Calculations on an orthorhombic NiGe(010) slab (3.5 Å thick film) with PET-OMat-S (machine-learned potential) yield a specific surface energy of 1.1 J/m^2.